Calculated properties

1. Fe5Mn2Ta (I4/mmm, No. 139): r2SCAN + SOC orbital magnetic moment of tantalum with spins along c -0.003 Bohr magnetons, orbital magnetic moment of manganese with spins along c 0.009 Bohr magnetons, orbital moment μL of Ta for spins parallel to the a axis -0.020 Bohr magnetons, orbital moment μL of Mn for spins parallel to the a axis 0.012 Bohr magnetons
2. Sb20Ge6Te63Se11 glass: r2SCAN with HSE06's shift (remark: a learned potential made the glass) RI at 1550 nm 4.669
3. 3R-Se2W, W self-interstitial (W_i): DD-RSH-CAM (remark: further charges may be stable) trap level Et − Ev (2+/3+) 0.07 eV
4. RbTmO2 (R-3m), Mg on Tm's site, in the growth that favours it most: r2SCAN with HSE06 band edges formation energy with the Fermi level at midgap 0.28 eV
5. Br6PaPd (C2/m, No. 12): r2SCAN+rVV10 shifted to the HSE06 gap α at 589 nm (direct transitions only) 29 per μm
6. InGa3O6 (P-1), Cl on O's site, site 2i at 0.24 0.32 0.4, in the growth that favours it most: r2SCAN with HSE06 band edges (remark: further charges may be stable) formation energy with the Fermi level at midgap 0.11 eV
7. Y3CuGeSe7 (P63): r2SCAN + SOC ni at 600 K 9.1e+13 per cm³
8. F5FeSr (Immm, No. 71): r2SCAN + SOC μ_orb of Fe (spins ∥ [−0.14 1 0]) 0.012 Bohr magnetons, orbital magnetic moment of iron with spins along c 0.010 Bohr magnetons
9. BiO4Ru (Pc, No. 7): DFT-r2SCAN root-mean-square displacement of Bi along one axis at 0 K 0.033 Å, root-mean-square displacement of Ru along one axis at 0 K 0.031 Å, root-mean-square displacement of O along one axis at 0 K 0.059 Å
10. AgCa4Zn2 (I4/mmm, No. 139): DFT-r2SCAN electric field gradient Vzz at Zn -0.55 ×10²¹ V/m², asymmetry parameter η of the Zn EFG tensor 0.30, magnitude of e²qQ/h at the Zn site 1.64 MHz, highest pure quadrupole resonance frequency of zinc 0.483 MHz
11. AsNbO5 (P4/n, No. 85), W-for-Nb substitution (W_Nb), under the most favorable growth conditions for the defect: r2SCAN with HSE06 band edges (remark: further charges may be stable) charge-state +1 formation energy (EF at the VB maximum) -2.70 eV, charge-state 0 formation energy (EF at the VB maximum) 1.05 eV, charge-state -1 formation energy (EF at the VB maximum) 4.72 eV
12. monoclinic GeP (C2/m): HSE06 + SOC undoped Seebeck coefficient at 600 K -10 μV/K, undoped Seebeck coefficient at 900 K -24 μV/K